First-principles data

baddeleyite-type hafnium dioxide, Au_{i} center, charge 0, spin 1/2, about C1 symmetry, nucleus: Hf with 7 O at 2.03 to 2.29 Å, 4.39 Å from the atom with the most spin by PBEsol on HSE06 geometries (remark: hardly checked against measurements for such a metal; this charge is never the stable one; the isotropic part lacks core polarization) -> ¹⁷⁷Hf Fermi contact hyperfine interaction 30.4 MHz, axial hyperfine constant b of hafnium-177 with A∥ = a + 2b 1.63 MHz